Q: What does DFT-PBEsol give for CsCl-type RuHf ((110) biaxial strain, ε = -1%)?
A: The density of states within about 0.2 eV of the Fermi energy is 0.219 states/eV per atom, the energy difference ΔE with respect to the unstrained lattice is 3.854 meV/atom and the mean in-plane stress (negative in compression) is -3.741 GPa.

Q: What does r²SCAN+rVV10 give for PtTe (R-3m, rhombohedral) (+2% biaxial strain in (0001), no Poisson relaxation)?
A: The density of states within about 0.2 eV of the Fermi energy is 0.456 states/eV per atom and the mean magnitude of the group velocity on the Fermi surface is 8.325 10⁵ m/s.

Q: What does WC give for Sn2CuAg5 (Pmm2, orthorhombic)?
A: The density of states within about 0.2 eV of the Fermi energy is 0.284 states/eV per atom.

Task: estimate the DFT-PBE result for RhAuCd4 (I422) (remark: doubtful: the k-mesh, or the interpolation on it, may be too coarse).
Answer: density of states within about 0.2 eV of the Fermi energy 0.221 states/eV per atom